Calculated properties

La₂Au₃ZnGa₄ [P-4m2], neutral Au vacancy defect (4-fold site), 30-atom cell, from the pure elements by GGA-PBEsol → defect formation enthalpy ΔHf 1.81 eV
Ta2VFe3 [R-3m], neutral V-on-Fe antisite, 24-atom cell, from the pure elements by r²SCAN+rVV10 (remark: doubtful) → defect formation enthalpy ΔHf -0.08 eV
WTiSi₂(100) surface [Pmn2₁], 6.0 Å film by r2SCAN meta-GGA → work function φ 4.50 eV
BaAl4O7 [Pmn21] by GGA-PBEsol → static εr 11.3
Ba2PdZn3Ga4 [P-4m2], neutral Ba vacancy, 30-atom cell, from the pure elements by SevenNet-l3i5 (machine-learned potential) → defect formation enthalpy ΔHf 2.54 eV
Al₃N₂As [P3m1], neutral N vacancy defect (site 1 of 4), 48-atom cell by GGA-PBEsol → average DOS within approximately ±0.4 eV of the Fermi level 0.183 states/eV per atom
Sr₃Ta₂O₇ [I4/mmm], neutral Ta vacancy defect, 24-atom cell by r2SCAN meta-GGA → average DOS within approximately ±0.4 eV of the Fermi level 0.377 states/eV per atom
TiW₅AlCu [Pmm2] by r2SCAN meta-GGA → average DOS within approximately ±0.4 eV of the Fermi level 0.840 states/eV per atom, energy of mixing ΔE_mix (reference states: TiW₅Al₂ and TiW₅Cu₂, both in space group P-4m2) 18.73 meV per atom
TiSn₃S₃Se₅ [Pm], atomically thin sheet, 1 layer by rVV10 → cleaving energy 0.38 J m-2
SrMg₂H₆ [P4/mmm], neutral Mg vacancy defect, 72-atom cell by LDA+SOC (remark: doubtful: the moment doesn't fit the electron count, so bands are partly filled on this k-mesh) → total spin magnetic moment of the cell 0.889 μ_B, highest spin magnetic moment among all atomic sites 0.260 μ_B, max. abs. orbital moment on a single atom 0.000 μ_B
Pd₇B₃ [P6₃mc], C at the B position, 1 in 12 by r2SCAN meta-GGA → average DOS within approximately ±0.4 eV of the Fermi level 0.330 states/eV per atom
triiron aluminide [Fm-3m], neutral H in an interstitial position, 32-atom cell by BEEF-vdW → average DOS within approximately ±0.4 eV of the Fermi level 0.917 states/eV per atom, spin polarisation near the Fermi level -43.57 %, total spin magnetic moment of the cell 48.76 μ_B, highest spin magnetic moment among all atomic sites 2.448 μ_B
CsH5P2O8 [P-1], neutral O vacancy (site 8 of 8), 32-atom cell by HSE06 hybrid DFT → computed widest gap in the density of states around EF 7.633 eV, computed gap between the highest occupied and lowest unoccupied levels 7.633 eV
Na₂Fe₂OSe₂ [I4/mmm], neutral Na vacancy defect, 35-atom cell by PBEsol+DMFT → highest long-lived on-site d-electron moment in the paramagnetic (PM) phase 3.471 μ_B, maximum equal-time d-shell moment 3.540 μ_B
RbNaS [P4/nmm], (100) surface, 9.3 Å film by HSE06 hybrid DFT → electron affinity χ 1.33 eV
K2MgGeS4 [I-42m] by SevenNet-l3i5 (machine-learned potential) → GH 9.69 GPa, Hill-averaged Young's modulus 25.43 GPa, elastic constant C11 37.09 GPa, elastic constant C12 12.83 GPa, elastic constant C13 8.21 GPa, elastic constant C33 78.46 GPa
TiMnO4 [P21/c], neutral Ti vacancy, 36-atom cell, from the pure elements by vdW-DF-C09 (remark: doubtful: it includes the strain energy of another functional's geometry) → defect formation enthalpy ΔHf 12.22 eV
Sr₂Mg₅In₃ [P-4m2], neutral Mg vacancy defect (site 4 of 4), 30-atom cell by r2SCAN meta-GGA → mean radial shift ⟨Δr⟩ of the defect's first neighbours (negative if inward) -0.108 angstrom, displacement d_max of the most displaced host atom 0.201 angstrom
Ba₃Au₄(100) surface [Immm], 10.9 Å film by r²SCAN+D3(BJ) (remark: doubtful: it includes the strain energy of another functional's geometry) → specific surface energy 0.84 J m-2
Sc₇CBr₁₂ [R3], S at the Br position (site 3 of 4), 1 in 24 by HISS → average DOS within approximately ±0.4 eV of the Fermi level 0.181 states/eV per atom
BaSrAgBi(110) surface [F-43m], 8.6 Å film by HSE06 hybrid DFT → computed band gap Eg 0.15 eV
Pb₄Se₃Te(100) surface [P2₁/m], 10.1 Å film by BLYP (remark: doubtful: the cells may differ in a second way, such as a distortion that only some of them made, so their differences needn't come from the stated change) → E_vac − E_VBM 4.18 eV
MgPd₅Ag₄ [P4/mmm] by r²SCAN+rVV10 → atomic volume 15.7 Å³/atom
ScInLa₂Se₆ [Pm] by MACE-MPA-0 (machine-learned potential) (remark: doubtful: the cell and its end members may not have kept one structure) → energy of mixing ΔE_mix (reference states: ScLaSe₃ and InLaSe₃, both in space group P21/m) 16.82 meV per atom